Simulation summary

formula, symmetry, system, functional, remark, result
Gd3YCu2O8 (gadolinium yttrium copper oxide), "Amm2, no. 38", -, r²SCAN, doubtful: the cell and its end members may not have kept one structure, mixing enthalpy with respect to I4/mmm Gd2CuO4 and I4/mmm Y2CuO4 -5.246 meV per atom
MgCd7Se6Te2, "C2, no. 5", "Cd(Te)[0], pure-element reservoirs, 32-atom supercell", GGA-PBEsol, doubtful: it relaxed to a cell whose proportions differ from the given one's by over 8%, formation energy E_f 2.7 eV
PtAg8 intermetallic, "I4/mmm, no. 139", -, vdW-DF3-opt2, -, theoretical E_gap 0.0 eV
Nb2CuSi2 (niobium copper silicide), "Immm, no. 71", "(010)-oriented surface, 12.9-Å-thick slab", r2SCAN+SOC, -, work function Φ 4.5 eV
Ti2NiPd, Cmmm, -, EAM (force field), doubtful: it relaxed to a cell whose proportions differ from the given one's by over 8%, elastic stiffness coefficient c44 81.28 GPa; ν (Hill average) 0.386; longitudinal wave velocity of the polycrystalline aggregate 4.922 km s⁻¹; polycrystalline shear wave velocity 2.124 km s⁻¹; elastic-constant Debye temperature TD 286.9 K
HfFeP (hafnium iron phosphide), "Pnma, no. 62", "(100)-oriented surface, 12.4-Å-thick slab", HSE, -, work function Φ 4.9 eV
TaNbC2 (tantalum niobium carbide), "I4_1/amd, no. 141", -, HSE, -, electronic density of states near the Fermi level (within about 0.2 eV) 0.280 states/eV per atom
γ-TiAl, "P4/mmm, no. 123", "As(Al), with 4.17% arsenic", r²SCAN, -, lattice constant a 2.811 angstrom; c-axis length 4.050 angstrom; average distance from the dopant site to its 12 nearest neighbors 2.833 angstrom; lattice volume change on a per-atom basis -0.309 %
InGa2Al4N7 (indium gallium aluminum nitride), "R3m, no. 160", "S(N) (site 5 of 7), substitution level 1/21", r²SCAN, -, substitution energy 2.5 eV
In6NP3As2, "Cm, no. 8", "V(P)[0] (site 2 of 3), 36-atom supercell", r²SCAN, -, mean radial displacement of the defect's first coordination shell (positive outward) -0.192 angstrom; largest atomic shift in the host crystal 0.710 angstrom
FeAl2B2 (iron aluminum boride), "P4/mbm, no. 127", "B(Fe)[0], pure-element reservoirs, 40-atom supercell", GGA-PBEsol, -, formation energy E_f 3.2 eV
KCaBr3 (potassium calcium bromide), "R-3, no. 148", -, GGA-PBEsol, -, theoretical Eg (direct) 4.685 eV
TiNb5Al2C4 (titanium niobium aluminum carbide), "P-3m1, no. 164", -, r²SCAN, -, lattice constant a 3.106 angstrom; c-axis length 19.05 angstrom
Sc3ZnN2, P63/mmc, "In substituting for Zn, 1 in 8", HSE, -, electronic density of states near the Fermi level (within about 0.4 eV) 0.320 states/eV per atom
Ti4InSnC2 (titanium indium tin carbide), "P-6m2, no. 187", "Ti(In)[0], 32-atom supercell", r²SCAN, -, electronic density of states near the Fermi level (within about 0.4 eV) 0.515 states/eV per atom
Rb3NaBe2F8 (rubidium sodium beryllium fluoride), "P-3m1, no. 164", -, HSE, -, theoretical widest band gap in the vicinity of the Fermi level 9.072 eV; theoretical occupied-unoccupied gap 9.072 eV
Ag5Al intermetallic, "Cmmm, no. 65", "(010)-oriented surface, 18.1-Å-thick slab", GGA-PBEsol, -, surface energy γ 1.1 J/m2
Zr2N (zirconium nitride), "I4_1/amd, no. 141", "As(N), substitution level 1/10", SevenNet-0 (machine-learned potential), -, substitution energy 2.9 eV
PbFCl-type BiOBr, -, "2D sheet, 1L", r2SCAN+rVV10, -, electron affinity (EA) 4.7 eV
Nb2NiGe2, C2/m, "(100) surface, 17.1 Å film", GGA-PBEsol, -, work function Φ 4.3 eV
SnSe5, C2/m, "sheet, 1 layer", r2SCAN+D3(BJ), -, formation energy 0.0 eV/atom
Ag4Zn5, I4/mmm, "Au substituting for Zn (next to 4 Ag and 8 Zn), 1 in 15", PET-OMat-S (machine-learned potential), -, substitution energy -0.4 eV
Ca2Pd9Sb4 (calcium palladium antimonide), "P-3m1, no. 164", "V(Pd)[0] (next to 3 Ca, 5 Pd and 3 Sb), 45-atom supercell", r²SCAN, -, mean radial displacement of the defect's first coordination shell (positive outward) -0.051 angstrom; largest atomic shift in the host crystal 0.861 angstrom
K2LiAg3V2O8, "P-4, no. 81", -, PBEsol+U, -, CBM effective mass 0.88 m0
ZrTi3V2Si6, Pm, "neutral Zr-on-V antisite (next to 8 Si, 2 Ti and 2 V), 24-atom cell, from the pure elements", DFT-LDA, doubtful: it includes the strain energy of another functional's geometry, formation energy E_f -0.2 eV
Co4PdSe8 (cobalt palladium selenide), "I-4m2, no. 119", "Zn(Co), substitution level 1/8", optB86b-vdW, -, electronic density of states near the Fermi level (within about 0.4 eV) 0.631 states/eV per atom
Zr2MoN3 (zirconium molybdenum nitride), "C2/m, no. 12", "V(Mo)[0], 36-atom supercell", HSE12s, -, electronic density of states near the Fermi level (within about 0.4 eV) 0.251 states/eV per atom
hR24-WB3, R-3m, "P substituting for B, 1 in 24", HSE, -, electronic density of states near the Fermi level (within about 0.4 eV) 0.117 states/eV per atom
Cd3O2Cl2, P21/c, "(010) surface, 10.1 Å film", HSE, -, theoretical E_gap 2.7 eV
Cu2GeSTeSe, "P1, no. 1", -, DFT-LDA, -, electronic density of states near the Fermi level (within about 0.4 eV) 0.305 states/eV per atom
Ti4TaAl5 intermetallic, "P4/mmm, no. 123", "(101)-oriented surface, 8.3-Å-thick slab", MS-PBEl, -, electronic density of states near the Fermi level (within about 0.2 eV) 0.923 states/eV per atom
SrPt4P6 (strontium platinum phosphide), "C2/c, no. 15", -, HSE, -, theoretical widest band gap in the vicinity of the Fermi level 0.804 eV; theoretical occupied-unoccupied gap 0.804 eV